indium selenobromide (InSeBr) in C2/m by r2SCAN + SOC → valence spin splitting 0.00 meV, valence spin splitting coefficient α 0.00 eV Å, conduction spin splitting 0.00 meV, conduction spin splitting coefficient α 0.00 eV Å
CdHf(PO4)2 in C2/m by r2SCAN + SOC → valence spin splitting 0.00 meV, valence spin splitting coefficient α 0.00 eV Å, conduction spin splitting 0.00 meV, conduction spin splitting coefficient α 0.00 eV Å
C₁₂H₁₇Cl₂N₂O₃Re in P1 by r2SCAN + SOC → valence spin splitting 0.00 meV, conduction spin splitting 0.00 meV
Rh₄BaS₈ in C2/m by r2SCAN + SOC → valence spin splitting 0.00 meV, valence spin splitting coefficient α 0.00 eV Å, conduction spin splitting 0.00 meV, conduction spin splitting coefficient α 0.00 eV Å
KTcF8 in P4/nmm by r2SCAN + SOC → valence spin splitting 0.00 meV, valence spin splitting coefficient α 0.00 eV Å, conduction spin splitting 0.00 meV, conduction spin splitting coefficient α 0.00 eV Å
ZnNa₂K₂As₂ in R-3m by r2SCAN + SOC → valence spin splitting 0.00 meV, valence spin splitting coefficient α 0.00 eV Å, conduction spin splitting 0.00 meV, conduction spin splitting coefficient α 0.00 eV Å
TaInOBr₂Cl₂ in C2 by r2SCAN + SOC → valence spin splitting 0.00 meV, conduction spin splitting 1 meV
BiRbGeS₄ in P2₁/c by r2SCAN + SOC → valence spin splitting 0.00 meV, valence spin splitting coefficient α 0.00 eV Å, conduction spin splitting 0.00 meV, conduction spin splitting coefficient α 0.00 eV Å
ScBeCsSe₃ in Cmcm by r2SCAN + SOC → valence spin splitting 0.00 meV, valence spin splitting coefficient α 0.00 eV Å, conduction spin splitting 0.00 meV, conduction spin splitting coefficient α 0.00 eV Å
LaH₂Br in R-3m by r2SCAN + SOC → valence spin splitting 0.00 meV, valence spin splitting coefficient α 0.00 eV Å, conduction spin splitting 0.00 meV, conduction spin splitting coefficient α 0.00 eV Å
RbPaF6 in Cmme by r2SCAN + SOC → valence spin splitting 0.00 meV, valence spin splitting coefficient α 0.00 eV Å, conduction spin splitting 0.00 meV, conduction spin splitting coefficient α 0.00 eV Å
Co3InSnS2 in R-3m by r2SCAN + SOC → valence spin splitting 0.00 meV, valence spin splitting coefficient α 0.00 eV Å, conduction spin splitting 0.00 meV, conduction spin splitting coefficient α 0.00 eV Å
Sr2LuTaO6 in P21/c by r2SCAN + SOC → valence spin splitting 0.00 meV, valence spin splitting coefficient α 0.00 eV Å, conduction spin splitting 0.00 meV, conduction spin splitting coefficient α 0.00 eV Å
BiBSe3O9 in P21/c by r2SCAN + SOC → valence spin splitting 0.00 meV, valence spin splitting coefficient α 0.00 eV Å, conduction spin splitting 0.00 meV, conduction spin splitting coefficient α 0.00 eV Å
Rb₅Cs₂O₂Br₃ in I4/mmm by r2SCAN + SOC → valence spin splitting 0.00 meV, valence spin splitting coefficient α 0.00 eV Å, conduction spin splitting 0.00 meV, conduction spin splitting coefficient α 0.00 eV Å
Zn₃LiRbO₄ in Cm by r2SCAN + SOC → valence spin splitting 0.00 meV, conduction spin splitting 0.00 meV